{"formula": "Si(100)-(2×1), with one H on each dimer atom", "case": "reaction TiBr4 → TiBr3* + Br* (opening one of the surface's Si-Si bonds), 1.18 nm² cell, gas at 10 Pa", "xc": "transition-state theory on rev-vdW-DF2//r²SCAN+rVV10", "remark": "this method missed its lab check on sticking probabilities; with estimated vibrations", "log10[k(250 °C)/s⁻¹] for the adsorbed precursor state reacting": -0.6}
{"formula": "SiOCH, modeled as methylated amorphous SiO₂ with 2.8 Si-CH₃ and 1.4 OH per nm²", "case": "reaction O-H* + Ru(tmm)(CO)3 → O-Ru(CO)3(tmm·H)* (Ru(tmm)(CO)3 = tricarbonyl(trimethylenemethane)ruthenium) at a full inhibitor layer of tris(dimethylamino)(methyl)silane (bound by SiMe(NMe2)3 + H* → SiC5H15N2* + C2H7N; 0.7 per nm²), in-plane cell area 1.45 nm², pressure of the gas 10 Pa", "xc": "transition-state theory on HSE06-D3(BJ)//r²SCAN+rVV10", "remark": "not checked against measurements; one patch of a glass that a learned potential made; the slab may have a lower form; with estimated vibrations", "log10[k(250 °C)/s⁻¹] for the adsorbed precursor state reacting": -4.9}
{"formula": "amorphous Al2O3 with 7.2 OH per nm²", "case": "reaction nPrCOOH → C4H7O2* + H* (by O-H scission; nPrCOOH = butanoic acid), 1.11 nm² cell, gas at 10 Pa", "xc": "transition-state theory on HSE06-D3(BJ)//r²SCAN+rVV10", "remark": "r2SCAN+rVV10 missed its lab check on sticking probabilities; one patch of a glass that a learned potential made; the slab has a lower form; with estimated vibrations", "log10[k(250 °C)/s⁻¹] for the adsorbed precursor state reacting": 9.8}
{"formula": "clean TiN(100) surface", "case": "reaction Ru(EtCp)(dmpd) → Ru(EtCp)* + dmpd* (Ru(EtCp)(dmpd) = (2,4-dimethylpentadienyl)(ethylcyclopentadienyl)ruthenium) at a full inhibitor layer of acetic acid (bound by AcOH → C2H3O2* + ½ H2; 5.6 per nm²), in-plane cell area 1.78 nm², pressure of the gas 10 Pa", "xc": "transition-state theory on optB88-vdW//r²SCAN+rVV10", "remark": "not checked against measurements; from a constrained structure, not a true saddle; its electronic state is in doubt; with estimated vibrations", "log10[k(250 °C)/s⁻¹] for the adsorbed precursor state reacting": -54.3}
{"formula": "amorphous Si₃N₄ with 4.3 NH₂ and 4.3 NH per 100 Å² of surface", "case": "reaction Mo(CO)6 → MoC6O6(NH2)* (in which the surface's Si-N bond parts, with what it took from the surface in brackets) at a full inhibitor layer of 1,2,4-triazole (bound by triazole + NH2* → C2H2N3* + NH3; 3.4 per nm²), in-plane cell area 1.16 nm², pressure of the gas 10 Pa", "xc": "transition-state theory on rev-vdW-DF2//r²SCAN+rVV10", "remark": "not checked against measurements; its edge-sharing tetrahedra may be unusually reactive; one patch of a glass that a learned potential made; the slab has a lower form; with estimated vibrations", "log10[k(250 °C)/s⁻¹] for the adsorbed precursor state reacting": -6.5}
{"formula": "clean Ru(0001) surface", "case": "reaction Ti(NMe2)4 → Ti(NMe2)3* + NMe2* (Ti(NMe2)4 = tetrakis(dimethylamido)titanium) at a full inhibitor layer of bis(dimethylamino)dimethylsilane (bound by SiMe2(NMe2)2 → SiC6H17N2* + ½ H2; 1.9 per nm²), less one molecule per cell,, in-plane cell area 1.57 nm², pressure of the gas 10 Pa", "xc": "transition-state theory on optB88-vdW//r²SCAN+rVV10", "remark": "not checked against measurements; from a constrained structure, not a true saddle; the inhibitors move aside, over an unknown barrier; the top may be a constrained point on the way into the layer; with estimated vibrations", "log10[k(250 °C)/s⁻¹] for the adsorbed precursor state reacting": -1.3}
{"formula": "clean W(110) surface", "case": "reaction [C5H4N]* + HfCp(NMe2)3 → NMe2* + [C5H4N]Hf(C5H5)(NMe2)2* (HfCp(NMe2)3 = (cyclopentadienyl)tris(dimethylamido)hafnium) at a full inhibitor layer of pyridine (bound by pyridine → C5H4N* + ½ H2; 4.7 per nm²), in-plane cell area 1.48 nm², pressure of the gas 10 Pa", "xc": "transition-state theory on rev-vdW-DF2//r²SCAN+rVV10", "remark": "not checked against measurements; from a constrained structure, not a true saddle; with estimated vibrations", "log10[k(250 °C)/s⁻¹] for the adsorbed precursor state reacting": -50.7}
{"formula": "bare Mo(110)", "case": "reaction AlEt3 → AlEt2* + Et* (AlEt3 = triethylaluminium) at a full inhibitor layer of butanethiol (bound by BuSH → C4H9S* + ½ H2; 5.9 per nm²), 1.54 nm² cell, gas at 10 Pa", "xc": "transition-state theory on rev-vdW-DF2//r²SCAN+rVV10", "remark": "not checked against measurements; a higher saddle may lie on the way; an unconfirmed saddle; the inhibitors move aside, over an unknown barrier; with estimated vibrations", "log10[k(250 °C)/s⁻¹] for the adsorbed precursor state reacting": -20.6}
{"formula": "amorphous HfO2 with 6.7 OH per nm²", "case": "reaction O-[C3H9Si]* + MoCl5 → O-MoCl4* + [C3H9Si]Cl at a full inhibitor layer of (dimethylamino)trimethylsilane (bound by SiMe3(NMe2) + H* → SiC3H9* + C2H7N; 2.5 per nm²), 1.19 nm² cell, gas at 10 Pa", "xc": "transition-state theory on HSE06-D3(BJ)//r²SCAN+rVV10", "remark": "not checked against measurements; an unconfirmed saddle; one patch of a glass that a learned potential made; other bonds change too; with estimated vibrations", "log10[k(400 °C)/s⁻¹] for the adsorbed precursor state reacting": 0.6}